Simulation summary

| Formula | System | Method | Remark | Result |
|---|---|---|---|---|
| amorphous Ga-Zn oxide (Ga:Zn = 1:2) | Zn atom (neighbours O at 1.95, 2.00, 2.05, 2.13 and 2.26 Å; nearest metal Zn at 2.95 Å), defect-free, quenched sample 4 | r2SCAN | not checked against measurements; a learned potential made the glass | initial-state Zn 1s binding-energy shift (relative to its element's mean in the defect-free film) -0.30 eV |
| a-Ga-Zn-O (cation ratio Ga:Zn = 1:5) | Zn atom (neighbours O at 1.96, 2.04, 2.10 and 2.30 Å; H at 1.68 Å; nearest metal Zn at 2.67 Å; 1.68 Å from the defect) at interstitial H (charge -1; as H on metal; nearest metals Zn at 1.7 Å, Zn at 1.8 Å, Zn at 2.8 Å, Zn at 3.3 Å and Zn at 3.4 Å) | r2SCAN | not checked against measurements; a learned potential made the glass; usually not the lowest form at this charge; without the cell's charged background, about 0.2 eV higher per unit of positive charge; with the core hole its sign may differ | initial-state Zn 1s binding-energy shift (relative to its element's mean in the defect-free film) -0.09 eV; initial-state Zn 1s binding-energy shift (relative to the same atom without the defect) -0.13 eV |
| amorphous mixed oxide of indium, gallium and zinc in the atomic proportions 1:3:6 | Zn atom (bonded to 4 O; 3.04 Å from the defect) at interstitial H (charge +1; as a hydroxyl; nearest metals Ga at 2.5 Å, Zn at 2.6 Å, In at 3.0 Å, Zn at 3.0 Å and Zn at 3.1 Å) | r2SCAN | not checked against measurements; a learned potential made the glass; without the cell's charged background, about 0.2 eV higher per unit of positive charge; with the core hole its sign may differ | initial-state Zn 1s binding-energy shift (relative to its element's mean in the defect-free film) 0.36 eV; initial-state Zn 1s binding-energy shift (relative to the same atom without the defect) 0.11 eV |
| amorphous In-Zn oxide (In:Zn = 1:1) | Zn atom (neighbours O at 1.82, 1.86 and 2.00 Å; nearest metal Zn at 2.81 Å; 2.62 Å from the defect) at an O vacancy (charge +2; the missing O was bonded to 1 In and 3 Zn; nearest metals In at 1.9 Å, Zn at 2.2 Å, Zn at 2.6 Å, Zn at 3.0 Å and Zn at 3.3 Å) | r2SCAN | not checked against measurements; a learned potential made the glass; includes a lasting rearrangement of the glass; without the cell's charged background, about 0.2 eV higher per unit of positive charge; with the core hole its sign may differ | initial-state Zn 1s binding-energy shift (relative to its element's mean in the defect-free film) 0.97 eV; initial-state Zn 1s binding-energy shift (relative to the same atom without the defect) 0.92 eV |
| a-In-Zn-O (cation ratio In:Zn = 1:5) | Zn atom (bonded to 4 O; 2.37 Å from the defect) at interstitial H (charge +1; as a hydroxyl; nearest metals Zn at 2.4 Å, Zn at 2.4 Å, Zn at 2.5 Å, Zn at 2.6 Å and Zn at 2.7 Å) | r2SCAN | not checked against measurements; a learned potential made the glass; includes a lasting rearrangement of the glass; without the cell's charged background, about 0.2 eV higher per unit of positive charge; with the core hole its sign may differ | initial-state Zn 1s binding-energy shift (relative to its element's mean in the defect-free film) 0.38 eV; initial-state Zn 1s binding-energy shift (relative to the same atom without the defect) 0.19 eV |
| amorphous In-Ga-Zn oxide (In:Ga:Zn = 2:1:2) | Zn atom (bonded to 4 O; 3.62 Å from the defect) at interstitial H (charge +1; as a hydroxyl; nearest metals Ga at 2.5 Å, Ga at 2.5 Å, Zn at 2.6 Å, In at 2.7 Å and In at 2.7 Å) | r2SCAN | not checked against measurements; a learned potential made the glass; includes a lasting rearrangement of the glass; without the cell's charged background, about 0.2 eV higher per unit of positive charge; with the core hole its sign may differ | initial-state Zn 1s binding-energy shift (relative to its element's mean in the defect-free film) 0.12 eV; initial-state Zn 1s binding-energy shift (relative to the same atom without the defect) -0.01 eV |
| amorphous mixed oxide of indium, gallium and zinc in the atomic proportions 3:1:2 | Zn atom (bonded to 4 O; 3.01 Å from the defect) at two interstitial H from a split H2 (charge 0; as one H on metal and a hydroxyl; the metals nearest to either H are Zn at 1.6 Å, Zn at 1.9 Å, Ga at 2.3 Å, Zn at 2.5 Å and In at 2.7 Å) | r2SCAN | not checked against measurements; a learned potential made the glass; includes a lasting rearrangement of the glass; with the core hole its sign may differ | initial-state Zn 1s binding-energy shift (relative to its element's mean in the defect-free film) 0.35 eV; initial-state Zn 1s binding-energy shift (relative to the same atom without the defect) -0.07 eV |
| amorphous mixed oxide of indium, gallium and zinc in the atomic proportions 3:1:1 | Zn atom (bonded to 4 O; 3.67 Å from the defect) at interstitial H (charge -1; as a hydroxyl; nearest metals In at 2.7 Å, In at 2.7 Å, In at 2.7 Å, In at 2.8 Å and Ga at 3.1 Å) | r2SCAN | not checked against measurements; a learned potential made the glass; metals trap two of the electrons, and in HSE06 such forms are almost never as stable as charge +1; includes a lasting rearrangement of the glass; without the cell's charged background, about 0.2 eV higher per unit of positive charge; with the core hole its sign may differ | initial-state Zn 1s binding-energy shift (relative to its element's mean in the defect-free film) 0.34 eV; initial-state Zn 1s binding-energy shift (relative to the same atom without the defect) 0.21 eV |
| a-In-Zn-O (cation ratio In:Zn = 1:3) | Zn atom (bonded to 4 O; 2.04 Å from the defect) at an O vacancy with one H 3.2 Å away (charge -1; as H on metal; the missing O was bonded to 4 Zn; the metals nearest to the vacant site are Zn at 1.5 Å, Zn at 1.6 Å, Zn at 2.0 Å, Zn at 2.7 Å and Zn at 3.2 Å) | r2SCAN | not checked against measurements; a learned potential made the glass; it may ionize in a larger cell; metals trap two of the electrons, and in HSE06 such forms are almost never as stable as charge +1; without the cell's charged background, about 0.2 eV higher per unit of positive charge; with the core hole its sign may differ | initial-state Zn 1s binding-energy shift (relative to its element's mean in the defect-free film) -0.30 eV; initial-state Zn 1s binding-energy shift (relative to the same atom without the defect) -0.08 eV |
| amorphous Ga-Zn oxide (Ga:Zn = 1:1) | Zn atom (bonded to 4 O; 3.67 Å from the defect) at an O vacancy with one H 2.2 Å away (charge -1; as H on metal; the missing O was bonded to 1 Ga and 3 Zn; the metals nearest to the vacant site are Ga at 1.5 Å, Zn at 1.7 Å, Zn at 1.8 Å, Zn at 2.0 Å and Ga at 3.3 Å) | r2SCAN | not checked against measurements; a learned potential made the glass; metals trap two of the electrons; without the cell's charged background, about 0.2 eV higher per unit of positive charge; with the core hole its sign may differ | initial-state Zn 1s binding-energy shift (relative to its element's mean in the defect-free film) -0.16 eV; initial-state Zn 1s binding-energy shift (relative to the same atom without the defect) 0.03 eV |
| a-Ga-Zn-O (cation ratio Ga:Zn = 2:1) | Zn atom (bonded to 4 O; 2.98 Å from the defect) at interstitial H (charge -1; as a hydroxyl; nearest metals Ga at 2.4 Å, Ga at 2.6 Å, Ga at 2.9 Å, Zn at 3.0 Å and Ga at 3.1 Å) | r2SCAN | not checked against measurements; a learned potential made the glass; metals trap two of the electrons; without the cell's charged background, about 0.2 eV higher per unit of positive charge; with the core hole its sign may differ | initial-state Zn 1s binding-energy shift (relative to its element's mean in the defect-free film) -0.07 eV; initial-state Zn 1s binding-energy shift (relative to the same atom without the defect) 0.00 eV |
| amorphous mixed oxide of indium, gallium and zinc in the atomic proportions 2:1:3 | Zn atom (bonded to 4 O; 3.25 Å from the defect) at interstitial H (charge -1; as a hydroxyl; nearest metals Zn at 2.4 Å, Ga at 2.4 Å, Zn at 2.4 Å, Zn at 2.7 Å and Ga at 3.1 Å) | r2SCAN | not checked against measurements; a learned potential made the glass; it may ionize in a larger cell; metals trap two of the electrons, and in HSE06 such forms are almost never as stable as charge +1; without the cell's charged background, about 0.2 eV higher per unit of positive charge; with the core hole its sign may differ | initial-state Zn 1s binding-energy shift (relative to its element's mean in the defect-free film) 0.48 eV; initial-state Zn 1s binding-energy shift (relative to the same atom without the defect) 0.29 eV |
| a-In-Zn-O (cation ratio In:Zn = 5:1) | Zn atom (bonded to 4 O; 2.72 Å from the defect) at an O vacancy (charge +2; the missing O was bonded to 2 In and 2 Zn; nearest metals Zn at 2.3 Å, In at 2.4 Å, In at 2.4 Å, Zn at 2.7 Å and In at 3.8 Å) | r2SCAN | not checked against measurements; a learned potential made the glass; without the cell's charged background, about 0.2 eV higher per unit of positive charge; with the core hole its sign may differ | initial-state Zn 1s binding-energy shift (relative to its element's mean in the defect-free film) 0.43 eV; initial-state Zn 1s binding-energy shift (relative to the same atom without the defect) 0.55 eV |
| a-In-Zn-O (cation ratio In:Zn = 1:2) | Zn atom (bonded to 4 O; 3.24 Å from the defect) at an O vacancy holding two H (charge 0; as two H on metals; the missing O was bonded to 2 In and 2 Zn; nearest metals Zn at 1.9 Å, In at 2.4 Å, Zn at 2.6 Å, In at 2.8 Å and Zn at 3.0 Å) | r2SCAN | not checked against measurements; a learned potential made the glass; with the core hole its sign may differ | initial-state Zn 1s binding-energy shift (relative to its element's mean in the defect-free film) 0.02 eV; initial-state Zn 1s binding-energy shift (relative to the same atom without the defect) 0.03 eV |
| amorphous mixed oxide of indium, gallium and zinc in the atomic proportions 2:3:1 | Zn atom (bonded to 4 O; 3.28 Å from the defect) at interstitial H (charge -1; as H on metal; nearest metals Ga at 1.7 Å, In at 1.9 Å, Ga at 2.8 Å, Ga at 3.0 Å and Ga at 3.0 Å) | r2SCAN | not checked against measurements; a learned potential made the glass; usually not the lowest form at this charge; without the cell's charged background, about 0.2 eV higher per unit of positive charge; with the core hole its sign may differ | initial-state Zn 1s binding-energy shift (relative to its element's mean in the defect-free film) -0.14 eV; initial-state Zn 1s binding-energy shift (relative to the same atom without the defect) 0.04 eV |
| amorphous In-Ga-Zn oxide (In:Ga:Zn = 1:1:2) | Zn atom (bonded to 4 O; 2.34 Å from the defect) at interstitial H (charge -1; as H on metal; nearest metals Ga at 1.7 Å, Zn at 1.8 Å, Zn at 2.3 Å, Ga at 2.4 Å and Ga at 3.5 Å) | r2SCAN | not checked against measurements; a learned potential made the glass; usually not the lowest form at this charge; without the cell's charged background, about 0.2 eV higher per unit of positive charge; with the core hole its sign may differ | initial-state Zn 1s binding-energy shift (relative to its element's mean in the defect-free film) -0.32 eV; initial-state Zn 1s binding-energy shift (relative to the same atom without the defect) 0.12 eV |
| amorphous InGaZnO4 | Zn atom (neighbours O at 1.92, 1.98 and 2.14 Å; H at 1.64 Å; nearest metal Zn at 2.72 Å; 1.64 Å from the defect) at an O vacancy with one H 4.2 Å away (charge -1; as H on metal; the missing O was bonded to 2 In, 1 Ga and 1 Zn; the metals nearest to the vacant site are In at 1.6 Å, In at 2.0 Å, Zn at 2.2 Å, Ga at 3.3 Å and Ga at 3.4 Å) | r2SCAN | not checked against measurements; a learned potential made the glass; metals trap two of the electrons, and in HSE06 such forms are almost never as stable as charge +1; without the cell's charged background, about 0.2 eV higher per unit of positive charge; with the core hole its sign may differ | initial-state Zn 1s binding-energy shift (relative to its element's mean in the defect-free film) 0.42 eV; initial-state Zn 1s binding-energy shift (relative to the same atom without the defect) 0.62 eV |
| amorphous mixed oxide of indium, gallium and zinc in the atomic proportions 1:2:1 | Zn atom (bonded to 4 O; 3.53 Å from the defect) at an O vacancy (charge +2; the missing O was bonded to 2 Ga and 1 Zn; nearest metals Ga at 1.9 Å, Zn at 2.3 Å, Ga at 2.6 Å, Zn at 3.2 Å and Zn at 3.2 Å) | r2SCAN | not checked against measurements; a learned potential made the glass; without the cell's charged background, about 0.2 eV higher per unit of positive charge; with the core hole its sign may differ | initial-state Zn 1s binding-energy shift (relative to its element's mean in the defect-free film) 0.23 eV; initial-state Zn 1s binding-energy shift (relative to the same atom without the defect) 0.13 eV |
| amorphous mixed oxide of indium, gallium and zinc in the atomic proportions 1:1:4 | Zn atom (bonded to 5 O; to 4 O without the defect; 2.94 Å from the defect) at interstitial H (charge -1; as a hydroxyl; nearest metals Zn at 2.3 Å, Zn at 2.5 Å, Zn at 2.5 Å, Zn at 2.6 Å and Ga at 2.9 Å) | r2SCAN | not checked against measurements; a learned potential made the glass; it may ionize in a larger cell; metals trap two of the electrons, and in HSE06 such forms are almost never as stable as charge +1; includes a lasting rearrangement of the glass; without the cell's charged background, about 0.2 eV higher per unit of positive charge; with the core hole its sign may differ | initial-state Zn 1s binding-energy shift (relative to its element's mean in the defect-free film) -0.30 eV; initial-state Zn 1s binding-energy shift (relative to the same atom without the defect) -0.10 eV |
| amorphous In-Ga-Zn oxide (In:Ga:Zn = 5:1:6) | Zn atom (with a share of the trapped electrons; neighbours O at 1.95, 1.96 and 2.05 Å; nearest metal Ga at 2.65 Å; 1.91 Å from the defect) at an O vacancy holding one H (charge -1; as H on metal; the missing O was bonded to 1 In, 1 Ga and 2 Zn; nearest metals Ga at 1.5 Å, Zn at 1.9 Å, In at 2.0 Å, Zn at 2.7 Å and Zn at 2.8 Å) | r2SCAN | not checked against measurements; a learned potential made the glass; it may ionize in a larger cell; metals trap two of the electrons, and in HSE06 such forms are almost never as stable as charge +1; without the cell's charged background, about 0.2 eV higher per unit of positive charge; with the core hole its sign may differ | initial-state Zn 1s binding-energy shift (relative to its element's mean in the defect-free film) 0.85 eV; initial-state Zn 1s binding-energy shift (relative to the same atom without the defect) 0.52 eV |
| amorphous In-Zn oxide (In:Zn = 2:1) | Zn atom (with a share of the trapped electrons; neighbours O at 1.96, 1.98 and 2.07 Å; nearest metal In at 2.62 Å; 3.88 Å from the defect) at interstitial H (charge -1; as a hydroxyl; nearest metals Zn at 2.5 Å, In at 2.6 Å, In at 2.6 Å, Zn at 2.7 Å and In at 2.9 Å) | r2SCAN | not checked against measurements; a learned potential made the glass; it may ionize in a larger cell; metals trap two of the electrons, and in HSE06 such forms are almost never as stable as charge +1; includes a lasting rearrangement of the glass; without the cell's charged background, about 0.2 eV higher per unit of positive charge; with the core hole its sign may differ | initial-state Zn 1s binding-energy shift (relative to its element's mean in the defect-free film) 0.65 eV; initial-state Zn 1s binding-energy shift (relative to the same atom without the defect) 0.87 eV |
| amorphous mixed oxide of indium, gallium and zinc in the atomic proportions 1:3:2 | Zn atom (bonded to 4 O; 3.23 Å from the defect) at interstitial H (charge -1; as a hydroxyl; nearest metals Zn at 2.6 Å, Zn at 2.7 Å, Ga at 2.7 Å, In at 2.8 Å and Ga at 2.9 Å) | r2SCAN | not checked against measurements; a learned potential made the glass; metals trap two of the electrons, and in HSE06 such forms are almost never as stable as charge +1; without the cell's charged background, about 0.2 eV higher per unit of positive charge; with the core hole its sign may differ | initial-state Zn 1s binding-energy shift (relative to its element's mean in the defect-free film) -0.25 eV; initial-state Zn 1s binding-energy shift (relative to the same atom without the defect) 0.14 eV |
| a-Ga-Zn-O (cation ratio Ga:Zn = 5:1) | Zn atom (bonded to 5 O; 3.95 Å from the defect) at interstitial H (charge +1; as a hydroxyl; nearest metals Ga at 2.3 Å, Ga at 2.4 Å, Ga at 2.7 Å, Ga at 2.9 Å and Ga at 3.0 Å) | r2SCAN | not checked against measurements; a learned potential made the glass; without the cell's charged background, about 0.2 eV higher per unit of positive charge; with the core hole its sign may differ | initial-state Zn 1s binding-energy shift (relative to its element's mean in the defect-free film) -0.22 eV; initial-state Zn 1s binding-energy shift (relative to the same atom without the defect) -0.01 eV |
| amorphous mixed oxide of indium, gallium and zinc in the atomic proportions 1:4:1 | Zn atom (bonded to 5 O; to 4 O without the defect; 3.37 Å from the defect) at an O vacancy (charge +2; the missing O was bonded to 1 In, 1 Ga and 1 Zn; nearest metals Ga at 2.0 Å, Zn at 2.3 Å, In at 2.8 Å, Ga at 3.1 Å and Zn at 3.1 Å) | r2SCAN | not checked against measurements; a learned potential made the glass; includes a lasting rearrangement of the glass; without the cell's charged background, about 0.2 eV higher per unit of positive charge; with the core hole its sign may differ | initial-state Zn 1s binding-energy shift (relative to its element's mean in the defect-free film) 0.05 eV; initial-state Zn 1s binding-energy shift (relative to the same atom without the defect) 0.02 eV |